According to r²SCAN, SiN (space group Pnnm) has a median photon energy of the optical transitions of 8.454 eV.
According to HSE06+BSE, V2Se3SH2 (space group Pm) has a median photon energy of the optical transitions of 3.469 eV.
According to MS-B86bl, Mg2GeO4 (space group I41/amd) has a median photon energy of the optical transitions of 11.44 eV.
According to PBE0, Cs3RbLi2Sb2 (space group Pm) has a median photon energy of the optical transitions of 4.025 eV.
According to M06-HF, Ba4ZnCdAs2Sb2 (space group Cm) has a median photon energy of the optical transitions of 7.655 eV.
At the TASK level, a S dopant on an O site (next to 2 H and 1 Se) in CaH4SeO6 (space group C2/c) (1 out of 12) shows a median photon energy of the optical transitions of 11.51 eV.
At the HSE06 level, AlGa7C6 (space group Pm) shows a median photon energy of the optical transitions of 5.873 eV.
At the GW (G0W0@r2SCAN) level, YCuW2O8 (space group P-1) shows a median photon energy of the optical transitions of 7.636 eV.
According to r2SCANh, B2AsP (space group P-4m2) has a median photon energy of the optical transitions of 6.705 eV.
According to evGW0@r2SCAN, IrRhP4 (space group Pc) has a median photon energy of the optical transitions of 4.618 eV.
According to LDA, Mg2TeSe (space group P4/mmm) has a median photon energy of the optical transitions of 4.623 eV.
According to GGA-PBEsol, RbCsAu4P2 (space group F222) has a median photon energy of the optical transitions of 2.313 eV.